First-principles data

HSE06 on r2SCAN geometries predicts that an O atom (bonded to 2 In and 1 Ga at 1.81 to 2.18 Å) in amorphous InGaZnO4 (cooled at 270 K/ps) (defect-free, quenched sample 8) (remark: such values missed their lab check; a learned potential made the glass) has a ¹⁷O quadrupolar coupling constant C_Q of 5.22 MHz.